compound  symmetry  system  theory  remark  result
a-InZnO (In:Zn = 1:1)  -  O atom (bonded to 3 In and 1 Zn at 2.02 to 2.19 Å), defect-free, quenched sample 3  HSE06 on r²SCAN geometries  such values missed their lab check; a learned potential made the glass  ¹⁷O NMR quadrupolar coupling parameter C_Q -3.17 MHz
conversion of H2O2 and GeH(OH)2(SiH3) to H2O and GeH(OH)2(OSiH3) in an aqueous medium  -  undissociated molecules at 1 mol/L in pure water, no explicit solvent  LC-ωPBE-D3(BJ)/SMD//B3LYP-D4  checked against only a few measurements  free-energy change ΔG from reactants to products at 25 °C -448.9 kJ mol⁻¹
TiN(100) (clean surface)  -  surface Ti atom (bonded to 5 N, and to F of the adsorbate; level with the adsorbate-free surface's top heavy atom; one of 4 alike) beside the adsorbed product of the step MoF6 → MoF5* + F*, coverage 0.86 per nm²  RPBE ΔSCF on r²SCAN+rVV10 geometries  its lab check passed, but had no case like this; the program warned about the relaxation's electronic state; may be in another magnetic state; its calibration, in a metal, may not carry over; the product may have lower forms; may include a change of magnetic state  Ti 2p3/2 binding energy (referenced to the Fermi level, calibrated to one measured line) 454.46 eV
shorted SrRuO3(001)/PbTiO3(001)/SrRuO3(001) MFM stack (tetragonal P4mm ferroelectric, SrO electrode termination)  -  17 cation planes thick, ending in TiO2, cubic perovskite SrRuO3 strained to fit the film, abrupt single-domain model, with Sn in place of all the outermost cations at its top interface  spin-polarized r²SCAN+rVV10 on geometries relaxed without spin  not checked against measurements  excess energy of the P↑ state over the P↓ state 0.39 J/m^2
TaCl5* + AlCl2* -> TaCl4* + AlCl3* on Al-terminated Al3Ta (110)  -  -  optB88-vdW//rev-vdW-DF2  the same calculation in rev-vdW-DF2 missed its lab check  barrier height from the separately adsorbed reactants 0.07 eV
(101) surface of tetragonal (P42/nmc) Hf0.5Zr0.5O2  -  indexed on the primitive cell, with water at a chemical potential of -1.0 eV from a free molecule's energy at 0 K, lowest termination found  r²SCAN+rVV10  this method missed its lab check  surface energy 1.12 J/m²
a free-standing (001) film of 6 cation layers cut from monoclinic (P21/c) ZrO2  -  with 4 H2O taken up on each face per 27 Å² cell  r²SCAN+rVV10  not checked against measurements  mean metal–ligand bond distance ⟨d⟩ in metal layer 1 numbered from the surface and averaged over the two faces 2.143 angstrom; mean metal–ligand bond distance ⟨d⟩ in metal layer 2 numbered from the surface and averaged over the two faces 2.142 angstrom; mean metal–ligand bond distance ⟨d⟩ in metal layer 3 numbered from the surface and averaged over the two faces 2.143 angstrom
alpha-aluminum oxide  -  silicon interstitial, charge +4, no free-carrier scattering, 1e20 defects/cm³, averaged over directions  r²SCAN + T-matrix and Boltzmann transport  this method missed its lab check on dopants that give free carriers; the defect's scattering is probably a little low  lattice thermal conductivity suppression (1 − κL/κL,0) at 300 K 29 %; excess thermal resistivity at 300 K 10 m K/kW
a-InGaZnO4 model prepared by cooling at 270 K/ps  -  O atom (bonded to 1 In and 2 Ga; 3.34 Å from the defect) at interstitial H (charge -1; as a hydroxyl; nearest metals Ga at 2.3 Å, Ga at 2.3 Å, Zn at 2.4 Å, Zn at 2.5 Å and In at 3.2 Å)  LAK on r²SCAN geometries  such values missed their lab check; a learned potential made the glass; metals trap two of the electrons, and in HSE06 such forms are almost never as stable as charge +1; includes a lasting rearrangement of the glass  ¹⁷O NMR quadrupolar coupling parameter C_Q 4.93 MHz
a-SiO2 surface with OH coverage of 4.1 nm⁻²  -  etch step (*O)Si(OH)3 + H3PO4(g) → *OH + Si(OH)3(OPO(OH)2)(g) (H3PO4 breaking the last Si-O back bond; once the site has reacted with 2 H2O), at the Si that starts bonded to O at 1.61, O at 1.61, O at 1.63 and O at 1.65 Å, whose 1.63 Å bond breaks, 1.45 nm² cell  HSE06-D3(BJ)//r²SCAN+rVV10  r2SCAN+rVV10 missed its lab check on barriers; a higher saddle may lie on the way; one patch of a glass that a learned potential made; one site of one small amorphous model; the surface is metastable, as it has a lower form  activation energy from the adsorbed state 1.98 eV; ETS (relative to separated reactants) 0.38 eV; reverse activation energy relative to the adsorbed products 1.17 eV; overall barrier height (greatest energy of any state above any preceding one, desorption steps included) 2.07 eV
PtAl2 (platinum dialuminide)  Fm-3m  chlorine incorporated on the platinum sublattice  LAK + defect scattering theory  not checked against measurements  dilute-limit defect resistivity per at.% 14.2 μΩ cm per at.%
capture of a free electron by vapor-phase GeH(NH2)2 with dissociation to GeH(NH2)⁻ + NH2  -  -  r²SCAN-D4//ωB97X-D3(BJ)  not checked against measurements  thermochemical threshold at 0 K 1.59 eV